First-principles data

MACE-MPA-0 (machine-learned potential) run on ScAu8Ga2 (space group P-1) (remark: without LO-TO splitting) finished: highest optical phonon frequency at Γ = 187 cm^-1
rVV10 run on Bi4Sb2S2Te7 (space group P1) (remark: doubtful: the gap is so narrow that the bands may be inverted) finished: direction-averaged hole mass m_h (harmonic mean) = 0.175 m0
GGA-PBEsol run on Mg2CdHgTe4(11-20) (space group P3m1, #156), 4.6 Å slab finished: surface energy γ = 0.24 J/m^2
GGA-PBEsol run on Zn3Ta2O8 (space group C2/c, #15) finished: formation energy = -2.24 eV/atom
TASK run on CoAg (space group P-3m1, #164), Cd-on-Ag substitution (site 3 of 3), Cd doping level: 4.17% finished: DOS within ~0.4 eV of E_F = 0.662 states/eV per atom, spin polarization near E_F = -62.11 %, total spin moment per cell = 45.75 μ_B, largest local magnetic moment (spin contribution) = 2.042 μ_B
r²SCAN run on MgAl2O4 (space group Cmcm), V substituting for Al, 1 in 12 finished: total spin moment per cell = 2 μ_B, largest local magnetic moment (spin contribution) = 1.574 μ_B
r²SCAN run on ordered Hf0.2Zr0.8C (space group C2/m, #12), neutral vacant C site (site 1 of 3), 30-site supercell finished: DOS within ~0.4 eV of E_F = 0.145 states/eV per atom
r²SCAN run on Tl2VCl3F3 (space group Fmm2, #42) finished: average Cl nearest-neighbor distance = 2.365 Å